Computed values

r²SCAN+rVV10 predicts that a surface Mo atom (bonded to 10 Mo, and to C and Ru of the adsorbate; level with the adsorbate-free surface's top heavy atom) beside intact adsorbed (2,4-dimethylpentadienyl)(ethylcyclopentadienyl)ruthenium on uncovered (110) face of molybdenum (adsorbed at a surface density of 0.89 × 10¹⁴ per cm²) (remark: partly dissociated, with a bond stretched by over 18%) has a minimum bond distance r<sub>min</sub>(Mo–Mo) of 2.65 Å, a length of the longest molybdenum–molybdenum bond of 3.16 Å, a surface–adsorbate Mo–C bond length of 2.21 Å and a surface–adsorbate Mo–Ru bond length of 2.90 Å.